Computed values

Ta4WMoRu2 (space group Amm2) by PET-OMAD-S (machine-learned potential) → modulus of rigidity (Hill average) 102.7 GPa, Young's modulus E in the Hill approximation 270.0 GPa, isotropic Poisson ratio (VRH) 0.315, polycrystalline P-wave velocity 4.919 km/s, polycrystalline shear wave velocity 2.557 km/s, θ_D from the mean sound velocity 338.5 K
Hf2LiGa (space group Fm-3m) by PET-MAD-S 1.6 (machine-learned potential) → modulus of rigidity (Hill average) 17.66 GPa, Young's modulus E in the Hill approximation 49.60 GPa, elastic constant C11 91.35 GPa, elastic constant C12 84.35 GPa, elastic constant C44 43.53 GPa, isotropic Poisson ratio (VRH) 0.405
La6Zn4AlSn (space group I4/mmm) by SevenNet-l3i5 (machine-learned potential) → modulus of rigidity (Hill average) 14.84 GPa, Young's modulus E in the Hill approximation 40.20 GPa, elastic constant C11 74.11 GPa, elastic constant C12 23.07 GPa, elastic constant C13 41.50 GPa, elastic constant C33 54.73 GPa
CdHg3Zn2Se6 (space group P3m1) by DFT (PBEsol) → modulus of rigidity (Hill average) 16.97 GPa, Young's modulus E in the Hill approximation 46.09 GPa, elastic constant C11 74.76 GPa, elastic constant C12 43.93 GPa, elastic constant C13 39.27 GPa, elastic constant C33 95.17 GPa
LaPbS2Cl (space group P21/m) by SevenNet-0+D3(BJ) (machine-learned potential) → modulus of rigidity (Hill average) 8.85 GPa, Young's modulus E in the Hill approximation 22.80 GPa, highest Γ-point phonon frequency of the simulation cell 270.4 cm^-1, isotropic Poisson ratio (VRH) 0.287, polycrystalline P-wave velocity 2.568 km/s, polycrystalline shear wave velocity 1.403 km/s
NaMgZnBO3Br2 (space group R3) by DFT (PBEsol) → modulus of rigidity (Hill average) 12.97 GPa, Young's modulus E in the Hill approximation 34.55 GPa, elastic constant C11 84.58 GPa, elastic constant C12 34.84 GPa, elastic constant C13 18.84 GPa
Sr2Mg2Zn3AgSi4 (space group Cm) by PET-MAD-S 1.6 (machine-learned potential) → modulus of rigidity (Hill average) 35.21 GPa, Young's modulus E in the Hill approximation 88.18 GPa, highest Γ-point phonon frequency of the simulation cell 324.5 cm^-1, formation energy referenced to the P-3m1 phases of SrMgAg2Si2 and SrMgZn2Si2 -5.764 meV atom⁻¹, isotropic Poisson ratio (VRH) 0.252, polycrystalline P-wave velocity 4.940 km/s
SrCaAgAs (space group F-43m) by AM05 → modulus of rigidity (Hill average) 25.29 GPa, Young's modulus E in the Hill approximation 63.52 GPa, elastic constant C11 88.70 GPa, elastic constant C12 20.77 GPa, elastic constant C44 20.72 GPa, isotropic Poisson ratio (VRH) 0.256